Calculated properties

Q: What does DFT (LDA) give for the NaLiTe(100) surface (space group Pnma) (11.4-Å-thick slab)?
A: The electron affinity χ is 3.99 eV.

Task: estimate the r2SCAN+SOC result for Y2RuAgC (space group P4/mmm).
Answer: density of states within about 0.4 eV of the Fermi energy 0.437 states/eV per atom

Q: What does DFT (PBEsol) give for the Pd4Au7(100) surface (space group P-1) (9.6-Å-thick slab)?
A: The density of states within about 0.2 eV of the Fermi energy is 0.489 states/eV per atom.

Task: estimate the r2SCAN+D3(BJ) result for a neutral Se-on-Au antisite in K3AuSe2 (space group R-3c) (24-atom cell).
Answer: total spin moment per cell 1 μB and maximum site-projected spin moment 0.258 μB

Task: estimate the DFT (r2SCAN) result for neutral Au_Pt in Sc3Pt2Au (space group P4/mmm) (24 atoms per supercell).
Answer: average outward displacement of the defect's nearest neighbors 0.031 Å and maximum host-atom displacement 0.103 Å

Task: estimate the DFT (PBEsol) result for the Pd2InGa(110) surface (space group P4/mmm) (10.9-Å-thick slab).
Answer: calculated Eg 0.00 eV

Q: What does HISS+SOC give for the (100) surface of SrRh2Ga2 (space group I4/mmm) (6.5 Å film)?
A: The work function Φ is 3.60 eV.

Q: What does DFT (r2SCAN) give for Cd substituting for Mg (site 2 of 3) in Mg6LaCu2 (space group P4/mmm) (1 in 24)?
A: The density of states within about 0.4 eV of the Fermi energy is 0.501 states/eV per atom.

Task: estimate the DFT (PBEsol) result for the La2Si2O7(110) surface (space group C2/m) (17.0-Å-thick slab).
Answer: electron affinity χ 1.45 eV

Q: What does DFT (r2SCAN) give for a neutral Fe-on-Nb antisite in NbFeNiGa (space group I-4m2) (32-atom cell)?
A: The average outward displacement of the defect's nearest neighbors is -0.055 Å and the maximum host-atom displacement is 0.070 Å.

Task: estimate the DFT (r2SCAN) result for Ag2In2SeTe3 (space group C2).
Answer: unit-cell parameter a 14.06 Å, lattice constant b 6.447 Å, lattice parameter c 6.408 Å and conventional-cell β 116.5 °

Task: estimate the rev-vdW-DF2 result for the (100) surface of Sc2Co2Zn (space group Immm) (9.8 Å film) (remark: doubtful: it includes the strain energy of another functional's geometry).
Answer: surface formation energy 1.85 J/m2

Q: What does DFT (PBEsol) give for Ba3Ag2Sn2 (space group C2/m)?
A: The average volume per atom is 33.9 Å³/atom.

Q: What does DFT (PBEsol) give for Ta5Mo (space group Cmmm)?
A: The average volume per atom is 17.2 Å³/atom.

Q: What does DFT (r2SCAN) give for Zr_Ca in CaWO4 (space group C2/c) (1 out of 4) (remark: doubtful: the moment doesn't fit the electron count, so bands are partly filled on this k-mesh)?
A: The total spin moment per cell is 1.259 μB and the maximum site-projected spin moment is 0.469 μB.

Q: What does DFT (PBEsol) give for the (010) surface of HfZrCoSi2 (space group C2/m) (3.8 Å film)?
A: The density of states within about 0.2 eV of the Fermi energy is 1.059 states/eV per atom.